Simulation summary

Calculations on Ga migration by the vacancy mechanism in NbN (space group P-6m2) (on N's site, paired with a vacancy of N) with RPBE on r²SCAN geometries (remark: not checked against measurements) yield a solute–vacancy binding enthalpy at 0 K (positive when the pair is bound) of 0.49 eV.